Q: What does r2SCAN shifted to the HSE06 gap give for NiS2 in Pnnm?
A: The calculated optical absorption onset relative to Eg is 0.25 eV, the threshold energy for direct absorption of 10 per micrometer is 2.84 eV, the direct-transition absorption coefficient α(589 nm) is 1.5 per μm and the maximum theoretical PV efficiency for a 0.5-micrometer-thick absorber (direct absorption only) is 16.4 %.

Q: What does r2SCAN+rVV10 give for ordered KSbSe1.5S0.5 in P1?
A: The VB1–VB2 splitting is 0.39 eV.

Q: What does DFT-r2SCAN give for GaAgSc2 in Fm-3m?
A: The volume per atom is 19.4 Å³ per atom.

Task: estimate the DFT-r2SCAN result for SnCuCe3S7 in P6_3.
Answer: dNN(Cu–S) 2.23 Å, dNN(Sn–S) 2.37 Å and dNN(Ce–S) 2.82 Å

Q: What does DFT-r2SCAN give for In7CuLa2 in P4mm?
A: The volume per atom is 25.8 Å³ per atom.

Task: estimate the DFT-r2SCAN result for CrMo4Ta5 in P4/mmm.
Answer: real dielectric function ε1(633 nm) -1.4 and imaginary relative permittivity (2nk) at 633 nm 17

Task: estimate the r2SCAN+U shifted to the HSE06 gap result for Ba2La3Cr3Ti2O15 in Cmmm.
Answer: a-axis refractive index at 589 nm 2.35, real part of the refractive index for E ∥ b at 589 nm 2.37 and real part of the refractive index for E ∥ c at 589 nm 2.33

Task: estimate the DFT-r2SCAN result for Al4Pd2ScCa in Amm2.
Answer: L* (CIELAB colour) 79, colour parameter a* -1, color parameter b* 1 and CIELAB chroma C* 1